Computed values

Formula  Symmetry  Case  Functional  Electron affinity [eV]
β-BaZn2As2  I4/mmm  (101) surface, 11.7 Å film  PBEsol  4.11